| compound | space group | system | functional | remark | result |
|---|---|---|---|---|---|
| CoP2 | Pa-3, No. 205 | - | WC | - | electronic density of states near the Fermi level (within about 0.4 eV) 0.783 states/eV per atom |
| Ta2V2CrRh | P2/m, No. 10 | - | DFT-PBEsol | - | electronic density of states near the Fermi level (within about 0.4 eV) 0.798 states/eV per atom; E − E(Amm2 ordering) 43.05 meV atom⁻¹ |
| Ag10Te4SeS | C2 | at 6 GPa | DFT-PBEsol | - | electronic density of states near the Fermi level (within about 0.4 eV) 0.362 states/eV per atom |
| CoRuNi2 | Pm, No. 6 | - | DFT-PBEsol | - | electronic density of states near the Fermi level (within about 0.4 eV) 1.459 states/eV per atom; spin polarization P close to the Fermi level -19.07 %; largest single-site spin moment (m_max) 1.303 μ_B; E − E(Pmm2 ordering) -0.381 meV atom⁻¹ |
| Co6Sn5Al | Cmmm, No. 65 | biaxial ε∥ = +1.2%, (010) plane | hybrid DFT (HSE06) | - | electronic density of states near the Fermi level (within about 0.4 eV) 0.195 states/eV per atom; spin polarization P close to the Fermi level 15.41 %; largest single-site spin moment (m_max) 1.195 μ_B |
| ordered Ta0.25Nb0.75AsSe | C2, No. 5 | under 10 GPa pressure | HSEsol | - | electronic density of states near the Fermi level (within about 0.4 eV) 0.410 states/eV per atom |
| Al3HfRh8 | P3m1, No. 156 | - | r²SCAN+rVV10+SOC | - | electronic density of states near the Fermi level (within about 0.4 eV) 0.788 states/eV per atom |
| CoPt4Cu3 | I4/mmm | - | SOGGA | - | electronic density of states near the Fermi level (within about 0.4 eV) 1.028 states/eV per atom; largest single-site spin moment (m_max) 1.969 μ_B |
| KBaMo6S6 | P-6 | - | hybrid DFT (HSE06) | - | electronic density of states near the Fermi level (within about 0.4 eV) 0.240 states/eV per atom |
| Lu6Se5 | C2/m, No. 12 | biaxial ε∥ = +0.8%, (001) plane | DFT (r2SCAN) | - | electronic density of states near the Fermi level (within about 0.4 eV) 0.530 states/eV per atom; energy relative to the unstrained structure 0.991 meV atom⁻¹; average in-plane stress (tensile positive) 0.918 GPa |
| CaPdGa | P21/c | - | rev-vdW-DF2 | - | electronic density of states near the Fermi level (within about 0.4 eV) 0.421 states/eV per atom |
| Fe5Sn2Si | Cmmm, No. 65 | - | DFT-PBEsol | not the ground state | electronic density of states near the Fermi level (within about 0.4 eV) 1.029 states/eV per atom; spin polarization P close to the Fermi level 14.45 %; largest single-site spin moment (m_max) 2.590 μ_B |